First-principles data

At the r2SCAN+rVV10, harmonic level, Be4MgSe4S (space group R3m) (element: Mg) shows a root-mean-square displacement of Mg along one axis at 298 K by r2SCAN of 0.103 Å.